Formula, Space group, Case, Functional, Remark, Result
reaction HF + GeH(GeH3)2(SiH3) → GeF(GeH3)2(SiH3) + H2 in aqueous solution, -, "undissociated molecules at 1 mol/L in pure water, no explicit solvent", ωB97M-V/SMD//B3LYP-D4, checked against only a few measurements; the continuum hydrates HF too weakly, ΔG_rxn at 25 °C -20.9 kJ mol⁻¹; electronic reaction energy ΔE -15.4 kJ mol⁻¹
the reaction Ti(CH3CH(CH2)CH3)I3* → Ti(CH3C(CH2)CH3)I3* + H* on Al-terminated Al3Ti(110), -, -, harmonic transition-state theory on r²SCAN+rVV10//rev-vdW-DF2, the same calculation in rev-vdW-DF2 missed its lab check on barriers; may include the slab's own magnetism; further bonds break past the saddle, log10 k_fwd (s⁻¹) at 200 °C 2.6; log10 k_fwd (s⁻¹) at 300 °C 4.5; log10 k_fwd (s⁻¹) at 400 °C 5.8; log10 of the backward rate constant in site⁻¹ s⁻¹ at 300 °C and unit coverages 8.3
alpha-alumina, -, "As_{Al}, charge -3, spin 1/2, about C1 symmetry, nucleus: O with 4 Al at 1.82 to 2.02 Å, 2.82 Å from the atom with the most spin", HSE06 hybrid DFT, this charge is never the stable one, p-projected spin magnetization within the atom's PAW sphere 0.020 electrons
homogeneous gas-phase protolytic reaction between Co(CH2CHCH2)(CO)3 and HCOOH producing Co(HCOO)(CO)3 and CH3CHCH2, -, -, ωB97X-D3(BJ), -, R_Co–C (reacting bond in reactant 1) 1.99 Å; Mayer bond order of the reacting Co-C bond in the first reactant 1.93; net charge on the Co atom in reactant 1 by Hirshfeld partitioning -0.02 e; r(H-O) for the reacting bond of reactant 2 0.97 Å; Mayer bond order in reactant 2 of the H–O bond involved in the reaction 0.95
O interstitial at the asymmetric 86° (8 -9 1 5)/(4 -3 -1 -15) grain boundary in hcp Ru, -, "site ranked 58 of 143 from the most stable by a learned potential, 0.97 solute atoms per nm²", r2SCAN meta-GGA, not checked against measurements, segregation energy relative to the most stable bulk Ru site (negative = bound) -1.29 eV
isolated slab with 5 metal-atom layers built from bulk P21/c ZrO2 in the (-111) orientation, -, with 1 × (3 O replaced by 2 N) on each face per 44 Å² cell, r²SCAN+rVV10, not checked against measurements, mean effective coordination number CN_eff for cation plane 1 from the top surface and its counterpart from the bottom surface 5.4; mean effective coordination number CN_eff for cation plane 2 from the top surface and its counterpart from the bottom surface 6.8; mean effective coordination number CN_eff for cation plane 3 from the top surface and its counterpart from the bottom surface 6.7
isolated neutral V–Os atom pair, -, "lowest electronic state found, head-on collision, by centre-of-mass energy", scalar-relativistic PBE0, not checked against measurements, internuclear separation at closest approach for E = 300 eV 0.841 Å; internuclear separation at closest approach for E = 1000 eV 0.632 Å; internuclear separation at closest approach for E = 3000 eV 0.4542 Å
loss of C6H6⁺ from gaseous Ru(C6H6)2⁺ to leave neutral Ru(C6H6), -, -, ωB97M-V//ωB97X-D3(BJ), not checked against measurements, energy change on dissociation at 0 K 5.63 eV
wurtzite Ga0.75Sc0.25N with Al on 16.7% of the cation sites, -, "stress-free, one quasi-random Ga28Sc12Al8N48 cell, uniform polarization reversal through the layered hexagonal structure", DFT-LDA, -, Ps = ΔP/2 along the c axis 122.6 μC cm⁻²
monoclinic ZrO2(010) between TiN(001) electrodes with 5.5 more O per nm², -, O atom (bonded to 1 Ti at 1.85 Å and 2 Zr at 2.11 to 2.29 Å; 1.1 Å from the defect's centre; 2.0 Å into the monoclinic ZrO2(010) from the electrode's outer plane) at an O vacancy (2.0 Å into the monoclinic ZrO2(010) from the electrode's outer plane) in a stack, r2SCAN meta-GGA, one small model of the interface; includes a wider rearrangement of the stack; atoms move off their sites; the defect has rebonded away from its first site, "net atomic charge of O from Bader analysis of the ground state -1.23 e; on-site electron population difference, core-hole state minus ground state, in bands within ~1 eV of EF 0.00"
dissociation step *CH3C(CH)NC(CH3)(O)NC(CH2)CH2 → *CH3C(CH)NC(CH3)O + *CH2C(CH2)N on the (111) facet of Cu, -, -, r²SCAN+rVV10//rev-vdW-DF2, not checked against measurements, "surface reaction energy ΔE, each adsorbate in its own cell -0.37 eV"
Li2AuSn, F-43m, r2SCAN structure, r²SCAN + SOC + Boltzmann transport with a constant mean free path, the same calculation in r2SCAN missed its lab check, single-band carrier concentration at 295 K from the absolute value of the mean RH 2.50 ×10²² cm⁻³; carrier Hall mobility normalised to a mean free path of 1 nm at 295 K 2.01 cm²/Vs
reduced-density amorphous InGaZnO4 (ρ = 5.53 g cm⁻³), -, "O atom (bonded to 2 In and 1 Ga; to 2 In and 2 Ga without the defect; 2.57 Å from the defect) at an O vacancy holding one H (charge +1; as H on metal; the missing O was bonded to 1 In and 2 Ga; nearest metals Ga at 1.8 Å, Ga at 1.8 Å, In at 2.2 Å, Zn at 3.4 Å and In at 3.4 Å)", r2SCAN meta-GGA, "not checked against measurements; a learned potential made the glass; without the cell's charged background, about 0.2 eV higher per unit of positive charge; with the core hole its sign may differ", "O 1s binding energy shift in the initial-state approximation, relative to the O mean in the pristine film 0.38 eV; defect-induced initial-state shift in the O 1s binding energy of the same atom 0.05 eV"
gaseous MoS2⁺, -, "doublet, cation of: molybdenum disulfide", ωB97X-D3(BJ), -, "harm. freq. (mode 1/3, ascending) 226 cm^-1; harm. freq. (mode 2/3, ascending) 610 cm^-1; harm. freq. (mode 3/3, ascending) 625 cm^-1"
[Ru(HO2)2(OH)(H2O)3] in aqueous solution, -, "octahedral, doublet, ligand bound by 2 O, protonated at O ×2; ligand, in any protonation state: peroxide", ωB97M-V/SMD//B3LYP-D4 with no outer waters, -, IAO-derived charge on the ruthenium atom 1.28 e; mean IAO group charge of a coordinated HO2 unit -0.58 e; average H2O ligand charge (IAO) 0.15 e; hydroxide ligand IAO charge -0.55 e; highest IAO charge on any H atom 0.436 e; Ru spin population 0.84
(101) surface of α-cristobalite SiO2 with a single-silanol density of 4.9 nm⁻², -, "C atom (in C2H7AlN; bonded to 2 H, C and Al) of the adsorbed product of the step O-AlEt2* + NH3 → O-AlEt(NH2)* + C2H6 (earlier: AlEt3 monomer binds at O-H and loses Et as C2H6), coverage 0.61 per nm²", r²SCAN+rVV10, the product may have lower forms, C–H bond length 1.10 Å; C–C bond length 1.54 Å; C–Al bond length 1.95 Å; perpendicular height above the outermost heavy atom of the adsorbate-free substrate 2.2 Å
amorphous Ga2O3, -, "Ga atom (bonded to 5 O; 2.89 Å from the defect) at interstitial H (charge -1; as a hydroxyl; nearest metals Ga at 2.4 Å, Ga at 2.6 Å, Ga at 2.7 Å, Ga at 2.8 Å and Ga at 2.9 Å)", LAK on r²SCAN geometries, "such values missed their lab check; a learned potential made the glass; metals trap two of the electrons, and in HSE06 such forms are almost never as stable as charge +1; includes a lasting rearrangement of the glass", ⁷¹Ga NMR quadrupolar coupling parameter C_Q 13.4 MHz
interstitial O at the asymmetric 35.4° grain boundary (1 -4 1)/(-11 -4 5) (Σ27) in bcc W, -, "site ranked 3 of 88 from the most stable by a learned potential, 0.78 solute atoms per nm²", r2SCAN meta-GGA, -, closest O-W approach 2.08 Å; O solute Bader net charge -1.29 e; Voronoi cell volume of the O solute 11.6 Å³
wurtzite aluminum nitride, -, "Be_{Al}, with the pure elements as reservoirs", r²SCAN with HSE06 band edges, not checked against measurements, defect formation energy E^f for a mid-gap Fermi level 1.79 eV; favoured charge state with the Fermi energy at the middle of the band gap -1 e
the aqueous cleavage of the Ge-O bond of Ge(OH)F2-OGe(OH)3 (a cluster model of GeO2) by HF with H3O⁺, -, "3 further explicit waters, etchant at 1 mol/L, its parts already together, associative path", ωB97M-V/SMD//B3LYP-D4, this method missed its lab check, "Gibbs free energy of the reactant complex relative to the separated reactants at 25 °C 27.9 kJ mol⁻¹; ΔG of the first intermediate (adduct) vs. separated reactants at 25 °C -9.6 kJ mol⁻¹; free energy of the second transition state (formation of the Ge–O bond) relative to the isolated reactants at 25 °C 11.4 kJ mol⁻¹; ΔG(IM2) relative to isolated reactants (adduct, T = 25 °C) -13.7 kJ mol⁻¹; relative Gibbs energy of intermediate 3 (adduct, 25 °C, separated reactants = 0) -18.8 kJ mol⁻¹; relative Gibbs free energy of transition state 4 at 25 °C (Ge–O bond cleavage and H transfer, separated reactants = 0) 12.2 kJ mol⁻¹"
Si4O5N2 (amorphous), -, "reaction Si-O + NH3 → Si-NH2 + H-O of one molecule with one Si-O bond, lowest found in a search over such bonds", r²SCAN+rVV10, this method missed its lab check on reaction energies; a learned potential made the glass, "net reaction energy E_rxn (reference: molecule in vacuum and empty glass matrix, negative values favorable) -0.66 eV"
amorphous Si3N4 with areal densities of 4.3 × 10¹⁴ NH2/cm² and 4.3 × 10¹⁴ NH/cm², -, "C atom (bonded to 3 H and N; C-N 1.48 Å; one of 7 alike) of intact adsorbed Hf(NMe2)4, coverage 0.86 per nm²", r²SCAN ΔSCF on r²SCAN+rVV10 geometries, "not checked against measurements; one small patch, and a learned potential made the glass; the surface is metastable, as it has a lower form; a bond of the surface opens", shift of the carbon 1s binding energy from that of carbon bonded to 3 H and one N in tetrakis(dimethylamino)hafnium vapour -1.11 eV; C 1s binding-energy shift excluding final-state relaxation (reference: C bonded to 3 H and N in the gas-phase Hf(NMe2)4 precursor) 0.07 eV; core-hole screening contribution to the C 1s core-level shift with respect to C bound to 3 H and N in gas-phase TDMAH -1.18 eV
amorphous InGaZn4O7 capped with amorphous HfO2, -, Hf atom (bonded to 5 O at 2.02 to 2.17 Å and 1 H at 2.24 Å; bonded to the added H; 0.3 Å into the amorphous HfO2 from the interface) at an O vacancy with added 2 H (charge +2; 0.1 Å into the amorphous InGaZn4O7 from the interface) in a stack, r²SCAN ΔSCF on HSE06 geometries, atoms' shifts narrowly missed their lab check; one small model of the interface; includes a wider rearrangement of the stack; the frozen core made Hf's shifts 21% too large in test molecules, "ΔBE (Hf 4f, same atom, with defect minus without) 0.34 eV"
amorphous In2O3, -, "O atom (bonded to 3 In; to 4 In without the defect; 3.81 Å from the defect) at an O vacancy (charge 0; the missing O was bonded to 4 In; nearest metals In at 1.6 Å, In at 1.8 Å, In at 2.2 Å, In at 2.5 Å and In at 3.6 Å)", LAK on r²SCAN geometries, such values missed their lab check; a learned potential made the glass, ¹⁷O quadrupole coupling C_Q (eQV_zz/h) 3.94 MHz
nickel monoaluminide, Pm-3m, "isolated [111] wire in vacuum, 0.65 nm in diameter,, 14 atoms per repeat, as Al7Ni7", r2SCAN meta-GGA, not checked against measurements, energy per atom relative to the bulk crystal at 0 K 1.000 eV/atom; (E − E_bulk)/A at 0 K (A the nominal surface area) 2.22 J/m2
gas-phase ion-pair formation e⁻ + MgMe → Mg⁺ + CH3⁻ + e⁻, -, -, PBE0-D3(BJ)//ωB97X-D3(BJ), not checked against measurements, thermodynamic energy threshold E_thr at 0 K 8.76 eV
YPdSn, Pnma, "r2SCAN structure, axes b < a < c", LAK + Boltzmann transport with a constant relaxation time, the same calculation in r2SCAN missed its lab check on Hall coefficients for a constant mean free path; a component's sign depends on the scattering that is assumed, "ordinary Hall effect (OHE) coefficient in a weak a-axis magnetic field at 295 K (negative for electrons) 8.44 ×10⁻¹⁰ m³/C; ordinary Hall coefficient R0 at 295 K in a weak field parallel to b (negative for electron-like carriers) 0.416 ×10⁻¹⁰ m³/C; ordinary weak-field Hall coefficient at 295 K with the field along the c axis (negative for electron-like carriers) 3.79 ×10⁻¹⁰ m³/C; ordinary RH at 295 K (low-field limit, directional average, negative if electron-like) 4.21 ×10⁻¹⁰ m³/C"
"amorphous mixed oxide of indium, gallium and zinc in the atomic proportions 2:1:2", -, "interstitial H (charge 0; as H on metal; nearest metals Zn at 1.7 Å, Zn at 2.0 Å, In at 3.1 Å, Ga at 3.1 Å and Zn at 3.3 Å)", LAK on r²SCAN geometries, not checked against measurements; a learned potential made the glass; the structure isn't a minimum in HSE06; this form is never the stable one in HSE06, "square root of the second central moment of the full EPR spectrum due to In, Ga and H hyperfine interactions 15.0 mT; square root of the second central moment of the full EPR spectrum due to In, Ga and H hyperfine interactions without the nucleus contributing most 7.7 mT; spin delocalization (participation ratio, fraction of the ~160-atom cell) 0.042"
"amorphous Si2N2O with 1.7 NH2, 3.4 OH and 3.4 NH per nm²", -, "reaction O-H* + BCl3 → O-BCl2* + HCl, 1.18 nm² cell, gas at 10 Pa", transition-state theory on rev-vdW-DF2//r²SCAN+rVV10, "this method missed its lab check on sticking probabilities; a lower path may exist; a proton moves first, over the path's highest saddle; includes a surface proton's move; its edge-sharing tetrahedra may be unusually reactive; one patch of a glass that a learned potential made; the slab has a lower form", "Ea(from adsorbed state, 250 °C) in the Arrhenius rate law 0.24 eV; lg(k/s⁻¹) for the reaction starting from the adsorbed state, 250 °C 10.9"
"bare, unpassivated (001) surface of the C54 polymorph of TiSi2", -, "surface Ti atom (bonded to 8 Si, and to I and Hf of the adsorbate; level with the adsorbate-free surface's top heavy atom; one of 2 alike) beside intact adsorbed HfI4, coverage 0.64 per nm²", r²SCAN ΔSCF on r²SCAN+rVV10 geometries, "its lab check passed, but had no case like this; the thin slab distorts; the surface is metastable, as it has a lower form", XPS chemical shift of Ti 2p3/2 from the substrate component 0.55 eV; Ti 2p3/2 initial-state shift vs. the substrate line 0.86 eV; ΔBE_final(Ti 2p3/2) vs. substrate peak -0.31 eV
wurtzite GaN, P63mc, "Li on Ga's site, charge -1, spin 1/2, about C3v symmetry, nucleus: Ga with 4 N at 1.95 to 1.96 Å, 2.97 Å from the atom with the most spin", PBEsol on HSE06 geometries, the isotropic part lacks core polarization, isotropic hyperfine parameter a(⁶⁹Ga) -8.46 MHz; dipolar hyperfine coupling T(⁶⁹Ga) (A∥ = A_iso + 2T) 0.35 MHz
the gas-phase dissociation InMe2(NH2)⁻ → InMe(NH2)⁻ + CH3, -, -, ωB97M-V//ωB97X-D3(BJ), not checked against measurements; a structure keeps a stray imaginary mode, energy change on dissociation at 0 K 1.47 eV